Computed values

When rhombohedral PdCa$_2$Si (R3m) is calculated with r2SCAN+rVV10, the bare plasma frequency ω$_{pl}$ is 3.85 eV, the rms band velocity at the Fermi level is 5.43 ×10⁵ m/s, the ρ·λ is 19.8 ×10⁻¹⁶ Ω m², the plasma frequency along the direction where it is lowest is 2.49 eV, the largest principal plasma frequency is 4.38 eV and the figure of merit ρλ along the optimal transport axis is 16.6 ×10⁻¹⁶ Ω m².
When C12H8Cl3NO2S (P-1) is calculated with r2SCAN+rVV10, the average volume of carbon atoms by Bader partitioning is 10.4 Å3, the average volume of hydrogen atoms by Bader partitioning is 5.8 Å3, the average volume of oxygen atoms by Bader partitioning is 17.0 Å3, the average volume of nitrogen atoms by Bader partitioning is 13.6 Å3, the average volume of sulfur atoms by Bader partitioning is 5.6 Å3 and the average volume of chlorine atoms by Bader partitioning is 30.3 Å3.
We ran r²SCAN on BaPtSn2 (R-3m) and found that its CIE 1976 lightness is 68, its a* (CIELAB colour) is 3, its b* (CIELAB color) is 1 and its C*$_{ab}$ is 3.
When monoclinic Sn$_2$ZrF$_8$ (C2/m) is calculated with HSE, the calculated minimum direct band gap is 5.11 eV, the calculated band gap including spin-orbit coupling is 5.03 eV and the calculated SOC-corrected minimum direct gap is 5.09 eV.
We ran r2SCAN+rVV10 on triclinic C$_{22}$H$_{38}$O$_6$ (P1) and found that its formation energy is -0.26 eV atom⁻¹.
We ran r²SCAN on schafarzikite-type MgSb$_2$O$_4$ and found that its 5s-projected electron count per Sb site in the occupied bands is 1.5, its mean energy of the filled antimony 5s states measured from the valence band edge is -6.16 eV, its 5p-projected electron count per Sb site in the occupied bands is 1.6, its mean energy of the filled antimony 5p states measured from the valence band edge is -3.50 eV, its 2p-projected electron count per O site in the occupied bands is 5.1 and its mean energy of the filled oxygen 2p states measured from the valence band edge is -3.01 eV.
We ran r²SCAN on monoclinic SnPt$_2$Pd$_6$ (C2/m) and found that its EFG V$_{zz}$ (Sn) is -1.44 ×10²¹ V/m² and its EFG asymmetry parameter η at the Sn site is 0.75.
We ran r²SCAN on tetragonal Sn$_2$Ca$_3$ (P4/mbm) and found that its average volume of calcium atoms by Bader partitioning is 18.1 Å3 and its average volume of tin atoms by Bader partitioning is 51.6 Å3.